Simulation summary

crystal  theory  remark  common logarithm of the rate constant of the back reaction in s⁻¹ per site, at 300 °C and unit coverages
the reaction Mo((CH3)3CN)(N(CH3)2)* → Mo((CH3)3CN)* + N(CH3)2* on Mo(321)  harmonic transition-state theory on rev-vdW-DF2  this method missed its lab check on barriers  2.3